Simulation summary

Formula & Symmetry & System & Method & Result \\
\hline
monoclinic HfSiC2 & Pm, #6 & - & DFT-r2SCAN & mean atomic volume 12 A^3/atom \\
tetragonal LuIn2Ga & P4/mmm, #123 & +1.6% uniaxial strain along [100] & DFT-PBEsol & theoretical electronic band gap 0.0 eV \\